First-principles data

amorphous InGaZnO4, O atom (bonded to 1 In, 1 Ga and 2 Zn at 1.87 to 2.15 Å), defect-free, quenched sample 3 | HSE06 on r²SCAN geometries (remark: such values missed their lab check; a learned potential made the glass) | quadrupole coupling C_Q of ¹⁷O -1.66 MHz
amorphous In-Ga-Zn-O (In:Ga:Zn = 1:3:2), O atom (bonded to 3 Ga at 1.88 to 1.90 Å), sample 1, generated by quenching, no defect introduced | HSE06 on r²SCAN geometries (remark: such values missed their lab check; a learned potential made the glass) | quadrupole coupling C_Q of ¹⁷O 6.65 MHz
indium zinc oxide (amorphous, 5 In per 1 Zn), O atom (bonded to 3 In and 1 Zn; 3.61 Å from the defect) at an O vacancy holding two H (charge 0; as two H on metals; the missing O was bonded to 3 In; nearest metals In at 2.0 Å, In at 2.1 Å, In at 2.3 Å, In at 2.8 Å and In at 3.3 Å) | LAK on r²SCAN geometries (remark: such values missed their lab check; a learned potential made the glass) | quadrupole coupling C_Q of ¹⁷O -0.86 MHz
amorphous In-Ga-Zn-O (In:Ga:Zn = 4:2:3), O atom (bonded to 3 In at 2.08 to 2.10 Å), sample 2, generated by quenching, no defect introduced | r2SCAN (remark: such values missed their lab check; a learned potential made the glass) | quadrupole coupling C_Q of ¹⁷O 5.67 MHz | field-gradient asymmetry η 0.18
amorphous Ga-Zn oxide (Ga:Zn = 2:1), O atom (bonded to 3 Ga; 3.27 Å from the defect) at interstitial H (charge +1; as a hydroxyl; nearest metals Ga at 2.4 Å, Ga at 2.5 Å, Zn at 2.8 Å, Zn at 2.9 Å and Zn at 3.3 Å) | HSE06 on r²SCAN geometries (remark: such values missed their lab check; a learned potential made the glass; includes a lasting rearrangement of the glass) | quadrupole coupling C_Q of ¹⁷O 5.33 MHz
amorphous In-Ga-Zn-O (In:Ga:Zn = 3:1:2), O atom (bonded to 2 In and 2 Zn at 1.93 to 2.14 Å), sample 5, generated by quenching, no defect introduced | LAK on r²SCAN geometries (remark: such values missed their lab check; a learned potential made the glass) | quadrupole coupling C_Q of ¹⁷O 2.03 MHz
amorphous In-Ga-Zn oxide (In:Ga:Zn = 5:1:6), O atom (bonded to 4 In and 1 Ga; to 3 In and 1 Ga without the defect; 3.37 Å from the defect) at interstitial H (charge -1; as H on metal; nearest metals Zn at 1.6 Å, In at 2.0 Å, Zn at 3.0 Å, Ga at 3.1 Å and Zn at 3.2 Å) | r2SCAN (remark: such values missed their lab check; a learned potential made the glass; usually not the lowest form at this charge) | quadrupole coupling C_Q of ¹⁷O 3.10 MHz | field-gradient asymmetry η 0.66
amorphous In-Ga-Zn-O (In:Ga:Zn = 2:1:3), O atom (bonded to 1 In and 2 Zn; 3.30 Å from the defect) at an O vacancy holding one H (charge +1; as H on metal; the missing O was bonded to 1 In, 2 Ga and 1 Zn; nearest metals Ga at 1.8 Å, Zn at 2.0 Å, Ga at 2.3 Å, In at 2.6 Å and In at 3.3 Å) | HSE06 on r²SCAN geometries (remark: such values missed their lab check; a learned potential made the glass) | quadrupole coupling C_Q of ¹⁷O 5.67 MHz
amorphous Ga2O3, O atom (bonded to 3 Ga; 2.45 Å from the defect) at an O vacancy (charge 0; the missing O was bonded to 3 Ga; nearest metals Ga at 1.5 Å, Ga at 1.6 Å, Ga at 2.5 Å, Ga at 3.3 Å and Ga at 3.3 Å) | r2SCAN (remark: such values missed their lab check; a learned potential made the glass) | quadrupole coupling C_Q of ¹⁷O 6.28 MHz | field-gradient asymmetry η 0.62
amorphous In2O3, O atom (neighbours In at 2.08 Å (which has 5 O), In at 2.09 Å (6 O), In at 2.21 Å (5 O); 3.62 Å from the defect) at an O vacancy holding one H (charge +1; as H on metal; the missing O was bonded to 3 In; nearest metals In at 2.1 Å, In at 2.3 Å, In at 3.1 Å, In at 3.7 Å and In at 3.9 Å) | r2SCAN (remark: such values missed their lab check; a learned potential made the glass; includes a lasting rearrangement of the glass) | quadrupole coupling C_Q of ¹⁷O 4.62 MHz | field-gradient asymmetry η 0.35
amorphous In-Ga-Zn-O (In:Ga:Zn = 4:1:1), O atom (bonded to 4 In; 2.87 Å from the defect) at interstitial H (charge -1; as a hydroxyl; nearest metals Ga at 2.3 Å, In at 2.4 Å, In at 2.6 Å, Zn at 2.7 Å and In at 2.7 Å) | r2SCAN (remark: such values missed their lab check; a learned potential made the glass; metals trap two of the electrons, and in HSE06 such forms are almost never as stable as charge +1) | quadrupole coupling C_Q of ¹⁷O 2.26 MHz | field-gradient asymmetry η 0.45
amorphous In-Ga-Zn-O (In:Ga:Zn = 1:3:6), O atom (bonded to 1 Ga and 3 Zn at 1.89 to 2.05 Å), sample 2, generated by quenching, no defect introduced | HSE06 on r²SCAN geometries (remark: such values missed their lab check; a learned potential made the glass) | quadrupole coupling C_Q of ¹⁷O -1.96 MHz
amorphous In-Ga-Zn-O (In:Ga:Zn = 1:1:2), O atom (bonded to 2 Ga and 1 Zn; 3.62 Å from the defect) at interstitial H (charge -1; as a hydroxyl; nearest metals Ga at 2.5 Å, Zn at 2.8 Å, In at 2.9 Å, Ga at 3.0 Å and Zn at 3.3 Å) | r2SCAN (remark: such values missed their lab check; a learned potential made the glass; metals trap two of the electrons, and in HSE06 such forms are almost never as stable as charge +1; includes a lasting rearrangement of the glass) | quadrupole coupling C_Q of ¹⁷O 3.90 MHz | field-gradient asymmetry η 0.32
amorphous In-Ga-Zn oxide (In:Ga:Zn = 2:1:1), O atom (bonded to 1 In, 1 Ga and 1 Zn; 2.51 Å from the defect) at interstitial H (charge -1; as a hydroxyl; nearest metals Zn at 2.3 Å, In at 2.6 Å, In at 2.7 Å, In at 3.0 Å and In at 3.0 Å) | LAK on r²SCAN geometries (remark: such values missed their lab check; a learned potential made the glass; it may ionize in a larger cell; metals trap two of the electrons, and in HSE06 such forms are almost never as stable as charge +1) | quadrupole coupling C_Q of ¹⁷O 4.33 MHz
gallium zinc oxide (amorphous, 5 Ga per 1 Zn), O atom (bonded to 3 Ga at 1.88 to 1.92 Å), sample 2, generated by quenching, no defect introduced | HSE06 on r²SCAN geometries (remark: such values missed their lab check; a learned potential made the glass) | quadrupole coupling C_Q of ¹⁷O 5.29 MHz
indium gallium oxide (amorphous, 3 In per 1 Ga), O atom (bonded to 3 In and 1 Ga at 1.82 to 2.48 Å), sample 4, generated by quenching, no defect introduced | r2SCAN (remark: such values missed their lab check; a learned potential made the glass) | quadrupole coupling C_Q of ¹⁷O -3.43 MHz | field-gradient asymmetry η 0.81
amorphous In-Ga-Zn-O (In:Ga:Zn = 2:2:1), O atom (bonded to 2 In and 2 Zn at 1.93 to 2.31 Å), sample 1, generated by quenching, no defect introduced | r²SCAN with semicore states (remark: such values missed their lab check; a learned potential made the glass) | quadrupole coupling C_Q of ¹⁷O 3.01 MHz
indium zinc oxide (amorphous, 1 In per 1 Zn), O atom (bonded to 3 In and 1 Zn at 2.02 to 2.31 Å), sample 2, generated by quenching, no defect introduced | HSE06 on r²SCAN geometries (remark: such values missed their lab check; a learned potential made the glass) | quadrupole coupling C_Q of ¹⁷O -1.95 MHz
amorphous In-Ga-Zn-O (In:Ga:Zn = 1:1:4), O atom (bonded to 1 In and 3 Zn; 3.25 Å from the defect) at an O vacancy holding one H (charge +1; as H on metal; the missing O was bonded to 4 Zn; nearest metals Zn at 1.9 Å, Zn at 2.1 Å, Zn at 2.4 Å, Zn at 2.8 Å and Zn at 2.9 Å) | HSE06 on r²SCAN geometries (remark: such values missed their lab check; a learned potential made the glass) | quadrupole coupling C_Q of ¹⁷O -2.03 MHz